* In2S3 (P6_1, #169): r²SCAN+rVV10 average phonon frequency of the In atoms 122 cm⁻¹, average phonon frequency of the S atoms 243 cm⁻¹
* Ba6Sc2W3O18 (R-3m, #166): r²SCAN average phonon frequency of the Ba atoms 106 cm⁻¹, average phonon frequency of the Sc atoms 284 cm⁻¹, average phonon frequency of the W atoms 193 cm⁻¹, average phonon frequency of the O atoms 408 cm⁻¹
* BaReH9 (Cmcm): r²SCAN average phonon frequency of the Ba atoms 77 cm⁻¹, average phonon frequency of the Re atoms 126 cm⁻¹, average phonon frequency of the H atoms 1159 cm⁻¹
* ordered Ga0.25Al0.75N (Pmn2_1, #31): r²SCAN average phonon frequency of the Ga atoms 242 cm⁻¹, average phonon frequency of the Al atoms 437 cm⁻¹, average phonon frequency of the N atoms 619 cm⁻¹